Computed values

A (0001) slab of AcAt3 (about 12 Å thick, with bromine in place of the outermost astatine) was studied in HSE06 hybrid DFT, where its ionization energy equals 5.7 eV.